Calculated properties

| Crystal | Symmetry | Case | Functional | Result |
|---|---|---|---|---|
| MnFeOF5 | P1 | - | r2SCAN+rVV10 | calculated band gap 1.94 eV |
| Ca1 Li2 O4 Si1 | #121 | compare: mixture | PBEsol against the same mixture | energy in PBEsol above the mixture of its competing phases -14 meV per atom |